Simulation summary

With ωB97M-V/SMD//B3LYP-D4, we obtain for the first transition state in the aqueous cleavage of the Si-H bond of Si(OH)3-H by water (helped by H3PO4) (3 further explicit waters, etchant at 1 mol/L, associative path; at this point: Si-O forms) a Si–H(leaving group) Wiberg bond index of 0.84, a partial charge on the central Si from IAO population analysis of 1.65 e, an IAO charge on the leaving H of -0.21 e and a Wiberg index of the developing Si···O bond of 0.21.
With ωB97M-V/SMD//B3LYP-D4, we obtain for the second transition state in the aqueous cleavage of the Si-H bond of SiH(OH)2-H by water (3 further explicit waters, in pure water, associative path; at this point: Si-H breaks and H transfer) a Si–H(leaving group) Wiberg bond index of 0.40, a partial charge on the central Si from IAO population analysis of 1.53 e and an IAO charge on the leaving H of -0.28 e.
With ωB97M-V/SMD//B3LYP-D4, we obtain for the first intermediate in the aqueous cleavage of the Si-H bond of Si(SiH3)F2-H (a cluster model of silicon) by acid hydrolysis with H3O⁺ (3 further explicit waters, etchant at 1 mol/L, associative path; at this point: adduct) a Si–H(leaving group) Wiberg bond index of 0.88, a partial charge on the central Si from IAO population analysis of 1.32 e, an IAO charge on the leaving H of -0.20 e and a Wiberg bond order (WBO) of the new silicon–oxygen bond of 0.25.
Calculations on the intermediate in the aqueous cleavage of the Si-H bond of Si(OSiH3)(SiH3)2-H (a cluster model of silicon's native oxide) by HF2⁻ with NH4⁺ (3 further explicit waters, etchant at 1 mol/L, its parts already together, associative path; at this point: adduct) with ωB97M-V/SMD//B3LYP-D4 yield a Si–H(leaving group) Wiberg bond index of 0.91, a partial charge on the central Si from IAO population analysis of 0.69 e, an IAO charge on the leaving H of -0.16 e and a Wiberg bond order (WBO) of the new silicon–fluorine bond of 0.34.
With ωB97M-V/SMD//B3LYP-D4, we obtain for the second intermediate in the aqueous oxidation of the Si-H bond of Si(OH)-H on an edge of a ten-atom cage cut from silicon and capped with H, as on a (100) face (a cluster model of silicon) by H2O2 with HCl (3 further explicit waters, etchant at 1 mol/L, its parts already together, multistep oxidation; at this point: adduct) a Si–H(leaving group) Wiberg bond index of 0.92, a partial charge on the central Si from IAO population analysis of 0.66 e and an IAO charge on the leaving H of -0.13 e.
Calculations on the second transition state in the aqueous oxidation of the Si-H bond of SiH(GeH3)(OH)-H (a cluster model of SiGe) by peracetic acid (3 further explicit waters, etchant at 1 mol/L, multistep oxidation; at this point: 2 H transfers) with ωB97M-V/SMD//B3LYP-D4 yield a Si–H(leaving group) Wiberg bond index of 0.90, a partial charge on the central Si from IAO population analysis of 0.93 e and an IAO charge on the leaving H of -0.20 e.
With ωB97M-V/SMD//B3LYP-D4, we obtain for the transition state in the aqueous oxidation of the Si-H bond of SiH(SiH3)2-H (a cluster model of silicon) by H2O2 (no further explicit waters, etchant at 1 mol/L, one-step oxidation; at this point: Si-O forms, H-O forms, Si-H breaks and O-O breaks) a Si–H(leaving group) Wiberg bond index of 0.80, a partial charge on the central Si from IAO population analysis of 0.36 e, an IAO charge on the leaving H of -0.12 e and a Wiberg index of the developing Si···O bond of 0.28.
Calculations on the third transition state in the aqueous oxidation of the Si-H bond of Si(SiH3)2(OH)-H (a cluster model of silicon) by peracetic acid with HF (3 further explicit waters, etchant at 1 mol/L, its parts already together, multistep oxidation; at this point: H-O forms, Si-H breaks, O-O breaks and 3 H transfers) with ωB97M-V/SMD//B3LYP-D4 yield a Si–H(leaving group) Wiberg bond index of 0.59, a partial charge on the central Si from IAO population analysis of 0.79 e and an IAO charge on the leaving H of -0.16 e.
Calculations on the transition state in the aqueous cleavage of the Si-H bond of Si(SiH3)3-H (a cluster model of silicon) by HF (no further explicit waters, etchant at 1 mol/L, direct path with no adduct; at this point: Si-F forms, Si-H breaks and H transfer) with ωB97M-V/SMD//B3LYP-D4 yield a Si–H(leaving group) Wiberg bond index of 0.35, a partial charge on the central Si from IAO population analysis of 0.31 e, an IAO charge on the leaving H of -0.03 e and a Wiberg index of the developing Si···F bond of 0.16.
Calculations on the transition state in the aqueous cleavage of the Si-H bond of SiH(CH3)2-H (a cluster model of hydrogen-rich SiC or SiCO) by HF (3 further explicit waters, etchant at 1 mol/L, direct path with no adduct; at this point: Si-F forms, Si-H breaks and 4 H transfers) with ωB97M-V/SMD//B3LYP-D4 yield a Si–H(leaving group) Wiberg bond index of 0.61, a partial charge on the central Si from IAO population analysis of 1.15 e, an IAO charge on the leaving H of -0.33 e and a Wiberg index of the developing Si···F bond of 0.32.